DFT results

[PBEsol on rescaled r²SCAN geometries] added boron atom in amorphous Ti₃₅Si₂₂N₄₃, avg. over cells, w/o ZPE (remark: not checked against measurements; a most stable site has a host atom moved to another place, and a lower one may have been missed; an unconverged hop may be higher; for H in metallic glasses such barriers are mostly above the measured ones; a learned potential made the glass): energy barrier to diffusion E_diff = 2.02 eV
[PBEsol on rescaled r²SCAN geometries] an extra S atom in amorphous TaN, in one cell, at the highest saddle of the easiest endless path, with nearby atoms N 1.65, Ta 2.42, Ta 2.59, Ta 2.60, Ta 2.67, Ta 2.86, Ta 3.05, Ta 3.07 Å away, without zero-point energy (remark: not checked against measurements; the glass itself settled at a saddle, which makes this unsure; a most stable site has a host atom moved to another place, and a lower one may have been missed; for H in metallic glasses such barriers are mostly above the measured ones; a learned potential made the glass): energy barrier to diffusion E_diff = 3.87 eV
[PBEsol on rescaled r²SCAN geometries] added sulfur atom in amorphous Ti₄₂Si₈N₅₀, in one cell, at the highest saddle of the easiest endless path, with nearby atoms N 2.07, Si 2.14, Ti 2.29, Ti 2.55 Å away, without zero-point energy (remark: not checked against measurements; a cell of the glass isn't fully settled; the settled glass's own saddles weren't calculated, which makes the barrier unsure; a most stable site has a host atom moved to another place, and a lower one may have been missed; for H in metallic glasses such barriers are mostly above the measured ones; a learned potential made the glass): energy barrier to diffusion E_diff = 2.96 eV
[r²SCAN] added chlorine atom in amorphous TaC, avg. over cells, w/o ZPE (remark: not checked against measurements; a site's energy may be too low, if the glass itself settled; a most stable site has a host atom moved to another place, and a lower one may have been missed; an unconverged hop may be higher; leaves out a cell with no converged saddle; for H in metallic glasses such barriers are mostly above the measured ones; a learned potential made the glass): energy barrier to diffusion E_diff = 3.91 eV
[RPBE on rescaled r²SCAN geometries] added chlorine atom in amorphous Ti₄₂C₁₇N₄₁, in one cell, at the highest saddle of the easiest endless path, with nearby atoms Ti 2.21, Ti 2.30, Ti 2.33, C 2.36 Å away, without zero-point energy (remark: not checked against measurements; a site's energy may be too low, if the glass itself settled; a most stable site has a host atom moved to another place, and a lower one may have been missed; an unconverged hop may be higher; for H in metallic glasses such barriers are mostly above the measured ones; a learned potential made the glass): energy barrier to diffusion E_diff = 3.54 eV
[r²SCAN] added oxygen atom in amorphous WSi₂, one cell, migration-limiting saddle on the easiest endless route, neighbours Si 1.71 Å, Si 1.97 Å, W 2.24 Å, zero-point energy not included (remark: not checked against measurements; the glass itself settled at a site, which makes this unsure; the glass itself settled at a saddle, which makes this unsure; for H in metallic glasses such barriers are mostly above the measured ones; a learned potential made the glass): energy barrier to diffusion E_diff = 2.47 eV
[PBEsol on rescaled r²SCAN geometries] added nitrogen atom in amorphous Ta₅₀Si₂₀N₃₀, avg. over cells, w/o ZPE (remark: not checked against measurements; the glass itself settled at a site, which makes this unsure; exchange with the host's own atoms wasn't searched, and may be easier; for H in metallic glasses such barriers are mostly above the measured ones; a learned potential made the glass): energy barrier to diffusion E_diff = 2.19 eV
[RPBE on rescaled r²SCAN geometries] added fluorine atom in amorphous W₃₆Si₁₄N₅₀, in one cell, at the highest saddle of the easiest endless path, with nearby atoms Si 1.76, W 2.05, N 2.25 Å away, without zero-point energy (remark: not checked against measurements; the glass itself settled at a site, which makes this unsure; a most stable site has a host atom moved to another place, and a lower one may have been missed; for H in metallic glasses such barriers are mostly above the measured ones; a learned potential made the glass): energy barrier to diffusion E_diff = 4.01 eV
[PBEsol on rescaled r²SCAN geometries] added chlorine atom in amorphous W₂N, in one cell, at the highest saddle of the easiest endless path, with nearby atoms W 2.40, W 2.47, W 2.49, N 2.57, W 2.57, N 2.62, N 2.66, W 2.71, W 2.95 Å away, without zero-point energy (remark: not checked against measurements; the glass itself settled at a saddle, which makes this unsure; a most stable site has a host atom moved to another place, and a lower one may have been missed; for H in metallic glasses such barriers are mostly above the measured ones; a learned potential made the glass): energy barrier to diffusion E_diff = 3.62 eV
[r²SCAN] an extra O atom in amorphous W2N, in one cell, at the highest saddle of the easiest endless path, with nearby atoms W 1.92, W 1.94, W 2.19, W 2.23 Å away, without zero-point energy (remark: not checked against measurements; a site's energy may be too low, if the glass itself settled; a cell of the glass isn't fully settled; the settled glass's own saddles weren't calculated, which makes the barrier unsure; a most stable site has a host atom moved to another place, and a lower one may have been missed; for H in metallic glasses such barriers are mostly above the measured ones; a learned potential made the glass): energy barrier to diffusion E_diff = 3.75 eV
[r²SCAN] added carbon atom in amorphous Ta₅₀Si₂₀N₃₀, in one cell, at the highest saddle of the easiest endless path, with nearby atoms Si 1.89, Si 1.90, Ta 2.12, Ta 2.17, Ta 2.34 Å away, without zero-point energy (remark: not checked against measurements; a most stable site has a host atom moved to another place, and a lower one may have been missed; for H in metallic glasses such barriers are mostly above the measured ones; a learned potential made the glass): energy barrier to diffusion E_diff = 2.55 eV
[r²SCAN] added oxygen atom in amorphous TiB₂, avg. over cells, w/o ZPE (remark: not checked against measurements; the glass itself settled at a site, which makes this unsure; the glass itself settled at a saddle, which makes this unsure; a most stable site has a host atom moved to another place, and a lower one may have been missed; an unconverged hop may be higher; a lower path may have been missed; for H in metallic glasses such barriers are mostly above the measured ones; a learned potential made the glass): energy barrier to diffusion E_diff = 3.67 eV
[PBEsol on rescaled r²SCAN geometries] added chlorine atom in amorphous Al₆₀Ti₄₀, in one cell, at the highest saddle of the easiest endless path, with nearby atoms Ti 2.26, Al 2.29, Ti 2.33, Ti 2.34 Å away, without zero-point energy (remark: not checked against measurements; a most stable site has a host atom moved to another place, and a lower one may have been missed; for H in metallic glasses such barriers are mostly above the measured ones; a learned potential made the glass): energy barrier to diffusion E_diff = 1.90 eV
[PBEsol on rescaled r²SCAN geometries] added argon atom in amorphous MoN, in one cell, at the highest saddle of the easiest endless path, with nearby atoms Mo 2.30, N 2.39, N 2.42, Mo 2.50, N 2.51 Å away, without zero-point energy (remark: not checked against measurements; the glass itself settled at a site, which makes this unsure; a saddle's energy may be too low, if the glass itself settled; a most stable site has a host atom moved to another place, and a lower one may have been missed; for H in metallic glasses such barriers are mostly above the measured ones; a learned potential made the glass): energy barrier to diffusion E_diff = 4.87 eV
[PBEsol on rescaled r²SCAN geometries] added carbon atom in amorphous TiN, one cell, rate-limiting saddle of the minimum-barrier percolation path, N at 1.44 Å, Ti at 2.00, 2.08, 2.24, 2.26 and 2.35 Å, without ZPE correction (remark: not checked against measurements; a site's energy may be too low, if the glass itself settled; a most stable site has a host atom moved to another place, and a lower one may have been missed; for H in metallic glasses such barriers are mostly above the measured ones; a learned potential made the glass): energy barrier to diffusion E_diff = 3.47 eV